Relaxed structures from a DFT study of these cases:
- interstitial I in RhAl (Pm-3m)
- a neutral Al vacancy in RhAl (Pm-3m)
- I trapped at a vacancy of Al in RhAl (Pm-3m)
- a neutral Rh vacancy in RhAl (Pm-3m)
- I trapped at a vacancy of Rh in RhAl (Pm-3m)
- I migration by the interstitial mechanism in RhAl (Pm-3m)

They can include metastable forms, forms that only their symmetry keeps from distorting, and reference structures, such as a clean host or a free molecule. Many lattices were held, and may come from another functional. Learned potentials proposed many of the starting structures, and made any amorphous part.

A supercell (54 Al, 1 I and 54 Rh atoms), relaxed in r2SCAN:
109
Lattice="8.9405 0 8.9405 0 8.9405 8.9405 0 -8.9405 8.9405" pbc="T T T"
Al 1.487 -1.499 4.451
Al 1.367 1.509 5.256
Rh 0.002 -2.993 5.958
Rh 3.029 -0.053 5.996
Al 1.491 -4.466 7.436
Al 4.46 1.49 7.447
Al 1.491 -1.492 7.46
Al 4.472 -1.501 7.467
Al 1.491 4.475 7.464
Al 1.499 1.488 7.675
Rh 0.002 -2.965 8.939
Rh 2.976 -2.962 8.934
Rh 5.968 -2.958 8.928
Rh 5.931 0.001 8.926
Rh 5.931 2.979 8.925
Rh 0.003 5.949 8.943
Rh 2.977 5.943 8.934
Rh 2.983 -0.01 8.967
Rh 2.983 2.99 8.967
Al 1.367 -7.432 9.647
Al 1.481 -4.457 10.438
Al 4.556 -4.382 10.357
Al 1.487 -1.481 10.438
Al 4.459 -1.47 10.438
Al 7.407 -1.516 10.418
Al 4.448 1.49 10.43
Al 7.392 1.494 10.391
Al 4.463 4.449 10.437
Al 1.487 4.463 10.441
Al 1.485 1.49 10.46
Al 1.487 7.441 10.451
I 1.789 -7.502 11.922
Rh 3.251 -5.567 11.92
Rh 0.007 -2.959 11.92
Rh 5.962 -2.959 11.92
Rh 2.98 -2.86 11.92
Rh 8.668 -0.076 11.922
Rh 0.02 0.001 11.921
Rh 2.959 0.026 11.921
Rh 5.868 0.012 11.921
Rh 0.015 2.982 11.92
Rh 2.962 2.952 11.921
Rh 5.882 2.968 11.921
Rh 8.709 3.059 11.921
Rh 2.985 5.833 11.921
Rh 0.004 5.942 11.92
Rh 5.968 5.937 11.921
Rh 3.313 8.526 11.922
Al 4.499 -7.453 13.374
Al 1.481 -4.457 13.403
Al 7.461 -4.462 13.397
Al 1.487 -1.481 13.403
Al 4.458 -1.47 13.403
Al 7.407 -1.516 13.423
Al 1.485 1.491 13.382
Al 4.448 1.49 13.411
Al 4.463 4.449 13.404
Al 1.487 4.462 13.4
Al 7.414 4.493 13.418
Al 4.555 -4.382 13.483
Al 7.392 1.494 13.451
Al 4.57 7.35 13.503
Rh 5.973 -5.961 14.897
Rh 3.033 -5.902 14.939
Rh 0.002 -2.965 14.902
Rh 2.976 -2.962 14.907
Rh 5.967 -2.958 14.912
Rh 2.983 -0.01 14.874
Rh 5.931 0.001 14.915
Rh 2.983 2.99 14.875
Rh 5.931 2.979 14.916
Rh 2.977 5.942 14.907
Rh 5.976 5.934 14.918
Rh 8.849 -0.089 14.974
Rh 8.842 3.077 14.982
Al 1.499 1.488 16.168
Al 7.428 -4.449 16.338
Al 7.43 7.432 16.348
Al 7.438 -7.45 16.365
Al 4.473 -4.458 16.407
Al 1.491 -1.492 16.381
Al 4.472 -1.5 16.375
Al 7.43 -1.509 16.434
Al 4.46 1.49 16.394
Al 7.438 1.49 16.416
Al 4.473 4.482 16.375
Al 7.428 4.492 16.443
Rh 8.842 -5.864 17.799
Rh 3.029 -0.053 17.846
Rh 3.033 3.038 17.843
Rh 8.85 8.853 17.807
Rh 5.975 -3.006 17.863
Rh 5.975 0 17.881
Rh 8.929 -0.008 17.915
Rh 5.973 2.98 17.884
Rh 8.929 2.989 17.917
Al 4.569 -1.59 19.279
Al 7.414 -4.447 19.363
Al 7.466 -1.498 19.382
Al 4.498 1.488 19.408
Al 7.461 1.491 19.388
Al 7.461 4.479 19.384
Rh 6.066 -0.014 20.861
Rh 6.046 2.993 20.861
Al 7.466 -1.498 22.34
Al 7.461 1.491 22.334
Rh 5.975 0.001 23.841
Rh 8.929 -0.008 23.808
Rh 8.929 2.989 23.806

A supercell (53 Al, 1 I and 54 Rh atoms), relaxed in r2SCAN:
108
Lattice="8.9405 0 8.9405 0 8.9405 8.9405 0 -8.9405 8.9405" pbc="T T T"
Al 1.491 -1.554 4.471
I 1.489 1.488 4.471
Rh -0.001 -3.006 5.963
Rh 3.044 -0.064 6.025
Al 1.491 -4.476 7.445
Al 1.491 -1.501 7.462
Al 4.481 -1.5 7.463
Al 1.491 1.49 7.517
Al 4.481 1.49 7.462
Al 1.491 4.481 7.462
Rh -0.001 -5.959 8.915
Rh 0 -2.98 8.941
Rh 2.982 -2.98 8.941
Rh 5.961 -2.981 8.941
Rh 5.961 -0.001 8.941
Rh 5.961 2.981 8.941
Rh 0 5.96 8.941
Rh 2.982 5.96 8.941
Rh 2.982 -0.002 8.968
Rh -0.001 2.981 8.968
Rh 2.982 2.981 8.968
Al 1.491 -7.451 10.365
Al 1.491 -4.46 10.42
Al 4.481 -4.461 10.42
Al 1.491 -1.484 10.437
Al 4.468 -1.488 10.435
Al 7.441 -1.5 10.419
Al 1.491 1.49 10.447
Al 4.465 1.49 10.437
Al 7.441 1.49 10.42
Al 1.491 4.464 10.437
Al 4.468 4.467 10.435
Al 1.491 7.439 10.42
Rh 3.044 -5.896 11.858
Rh -0.001 -2.955 11.919
Rh 2.982 -2.955 11.919
Rh 5.961 -2.981 11.921
Rh 8.878 -0.064 11.858
Rh 0.005 0.005 11.928
Rh 2.976 0.005 11.928
Rh 5.936 -0.001 11.919
Rh 0.005 2.975 11.928
Rh 2.976 2.975 11.928
Rh 5.936 2.981 11.919
Rh -0.001 5.935 11.919
Rh 2.982 5.935 11.919
Rh 5.961 5.96 11.921
Al 4.533 -7.451 13.411
Al 4.482 -4.459 13.412
Al 7.456 -4.476 13.411
Al 1.491 -4.407 13.411
Al 1.491 -1.477 13.411
Al 4.465 -1.485 13.411
Al 7.44 -1.501 13.412
Al 1.491 1.49 13.412
Al 4.458 1.49 13.411
Al 7.388 1.49 13.411
Al 1.491 4.457 13.411
Al 4.465 4.464 13.411
Al 7.44 4.481 13.412
Al 4.482 7.439 13.411
Rh 5.986 -5.959 14.904
Rh -0.001 -2.955 14.903
Rh 2.982 -2.955 14.904
Rh 5.961 -2.98 14.903
Rh 0.005 0.004 14.895
Rh 2.976 0.005 14.895
Rh 5.936 -0.001 14.903
Rh 0.005 2.975 14.895
Rh 2.976 2.975 14.894
Rh 5.936 2.981 14.903
Rh 2.982 5.935 14.904
Rh 5.961 5.96 14.903
Rh 3.044 -5.897 14.965
Rh 8.878 -0.064 14.965
Rh 8.878 3.044 14.965
Al 7.457 -7.451 16.385
Al 4.481 -4.461 16.403
Al 7.453 -4.473 16.388
Al 1.491 -1.485 16.386
Al 4.468 -1.488 16.387
Al 7.441 -1.5 16.403
Al 1.491 1.49 16.376
Al 4.465 1.49 16.386
Al 7.441 1.49 16.402
Al 4.468 4.467 16.387
Al 7.441 4.48 16.403
Al 7.453 7.453 16.387
Rh 5.961 -2.98 17.882
Rh 2.982 -0.002 17.855
Rh 5.961 -0.001 17.882
Rh 8.94 -0.002 17.908
Rh 2.982 2.981 17.855
Rh 5.961 2.981 17.882
Al 7.441 -4.461 19.36
Al 4.481 -1.5 19.36
Al 7.453 -1.488 19.376
Al 4.481 1.49 19.361
Al 7.457 1.49 19.378
Al 7.453 4.467 19.376
Rh 8.878 -5.897 20.798
Rh 3.044 -0.064 20.798
Rh 5.986 -0.002 20.86
Rh 5.986 2.981 20.86
Al 7.456 -1.485 22.352
Al 7.464 1.49 22.352
Rh 5.986 -0.002 23.844
Rh 8.94 -0.002 26.796

A supercell (54 Al, 1 I and 53 Rh atoms), relaxed in r2SCAN:
108
Lattice="8.9405 0 8.9405 0 8.9405 8.9405 0 -8.9405 8.9405" pbc="T T T"
Rh 0.001 -2.99 2.993
Rh 0 0.002 3.018
Rh 2.991 0.001 2.993
Rh 0.001 2.992 2.993
Al 1.485 -1.484 4.485
Al 1.485 1.485 4.485
Rh 0.001 -2.979 5.964
Rh 2.974 -2.973 5.968
Rh 0.001 0 5.994
Rh 2.979 0 5.964
Rh 0.001 2.979 5.964
Rh 2.974 2.974 5.968
Al 1.486 -4.46 7.458
Al 1.487 -1.486 7.458
Al 4.46 -1.485 7.458
Al 1.487 1.486 7.458
Al 4.46 1.485 7.458
Al 1.486 4.46 7.458
Rh 2.989 -5.952 8.941
Rh 0 -5.934 8.94
Rh 0.001 -2.955 8.941
Rh 2.978 -2.978 8.941
Rh 5.952 -2.988 8.941
Rh 0 0 8.941
Rh 2.956 0 8.941
Rh 5.935 0 8.94
I 8.936 0 8.935
Rh 0 2.956 8.941
Rh 2.978 2.978 8.941
Rh 5.953 2.989 8.941
Rh 0.001 5.938 8.939
Rh 2.99 5.952 8.941
Al 1.486 -4.46 10.423
Al 4.471 -4.47 10.426
Al 1.487 -1.486 10.424
Al 4.46 -1.485 10.423
Al 1.487 1.487 10.424
Al 4.46 1.485 10.423
Al 1.486 4.461 10.423
Al 4.471 4.47 10.426
Al 1.587 -7.355 10.53
Al 7.353 -1.587 10.532
Al 7.354 1.587 10.53
Al 1.587 7.354 10.529
Rh 0.001 -2.978 11.917
Rh 2.974 -2.973 11.913
Rh 0 0.001 11.888
Rh 2.979 0.001 11.917
Rh 5.95 0 11.933
Rh 0.001 2.979 11.917
Rh 2.974 2.974 11.913
Rh 3.009 -5.932 11.951
Rh 5.933 -3.008 11.951
Rh 5.933 3.009 11.95
Rh 3.009 5.933 11.95
Al 4.471 -7.452 13.411
Al 1.489 -4.47 13.411
Al 4.471 -4.47 13.411
Al 7.453 -4.47 13.41
Al 1.485 -1.484 13.396
Al 4.471 -1.488 13.411
Al 7.457 -1.484 13.425
Al 1.485 1.485 13.396
Al 4.471 1.489 13.411
Al 7.457 1.485 13.426
Al 1.489 4.471 13.41
Al 4.471 4.471 13.41
Al 7.453 4.47 13.411
Al 4.471 7.452 13.411
Rh 5.932 -5.931 14.871
Rh 0.001 -2.99 14.887
Rh 3.009 -3.008 14.871
Rh 5.968 -2.973 14.909
Rh 0.001 0.001 14.862
Rh 2.991 0 14.887
Rh 5.963 0 14.905
Rh 0.001 2.991 14.888
Rh 3.009 3.009 14.871
Rh 5.968 2.974 14.909
Rh 5.932 5.932 14.87
Al 7.352 -7.351 16.29
Al 1.591 -1.588 16.292
Al 1.59 1.588 16.292
Al 7.351 7.352 16.29
Al 4.471 -4.47 16.396
Al 7.456 -4.459 16.398
Al 4.482 -1.485 16.398
Al 7.455 -1.486 16.398
Al 4.481 1.485 16.399
Al 7.455 1.487 16.398
Al 4.471 4.471 16.396
Al 7.456 4.461 16.399
Rh 5.963 -2.978 17.881
Rh 3.007 -0.002 17.88
Rh 5.986 0 17.881
Rh 5.963 2.979 17.881
Al 7.456 -4.46 19.364
Al 4.481 -1.485 19.363
Al 7.455 -1.486 19.364
Al 4.481 1.485 19.363
Al 7.455 1.487 19.364
Al 7.456 4.461 19.363
Rh 5.968 -2.973 20.853
Rh 5.962 0 20.857
Rh 5.967 2.974 20.853
Al 7.456 -1.484 22.336
Al 7.456 1.486 22.336
Rh 5.951 0.001 23.828
